Calculated properties

Crystal; Symmetry; Case; Method; Remark; Result
hexagonal diplutonium trioxide; -; (10-11) surface, 8.5 Å thick; vdW-DF2; doubtful; "near-Fermi-level density of states (DOS, window half-width ≈ 0.2 eV) 1.328 states/eV per atom; spin polarisation near the Fermi level 89.34 %"
RhTaO4; P2/c; (001) surface, 10.2 Å thick; hybrid DFT (HSE06); -; calculated bandgap 1.9 eV
Mg5Ni3O8; R-3m; -; DFT (r2SCAN); -; "a 5.930 angstrom; cell length c 14.42 angstrom"
Ag2InAsTe4; I-4; Bi substituting for As, 1 in 4; r2SCAN+D3(BJ); doubtful: it includes the strain energy of another functional's geometry; substitution energy -0.7 eV